Computed values

When ZnCd3As8 (P-3m1) is calculated with MACE-MPA-0 (machine-learned potential), the c11 is 68.05 GPa, the c12 is 29.87 GPa, the c13 is 34.60 GPa, the c33 is 40.78 GPa, the c44 is -0.42 GPa and the highest phonon frequency at q = 0 for the cell used in the calculation is 188.7 cm^-1.
We ran DFT-PBEsol on Ba3Mg5Ge4 (P-43m) (remark: doubtful: the cell and its end members may not have kept one structure) and found that its E_mix (ref. Mg2Ge and Ba2Ge, both Fm-3m) is 74.31 meV atom⁻¹.
We ran DFT-r2SCAN on Sc2TiTe4 (Cmmm, orthorhombic) (on the lattice of Sc2HfTe4) and found that its lowest zone-center optical phonon frequency (negative if imaginary) is 37.68 cm^-1.
When CdBe4S4Se (I-4m2, tetragonal) is calculated with DD-r2SCANH, the calculated Eg (direct) is 4.401 eV.
We ran TPSSh on K5AuAs2 (R-3m) and found that its calculated band gap is 1.38 eV.
We ran DFT-r2SCAN on WO2 (Fm-3m) (+1% biaxial strain in the (001) plane) and found that its lowest zone-center optical phonon frequency (negative if imaginary) is -247.3 cm^-1.
We ran PET-OMat-S (machine-learned potential) on Ir2PtNiAl2 (P4mm, tetragonal) (remark: without LO-TO splitting) and found that its top zone-centre optical mode is 387 cm^-1.
We ran AM05 on Ti4WCo5 (P4/mmm, tetragonal) and found that its density of states N(E) averaged over approximately EF ± 0.2 eV is 1.165 states/eV per atom and its largest single-site spin moment (m_max) is 0.290 μB.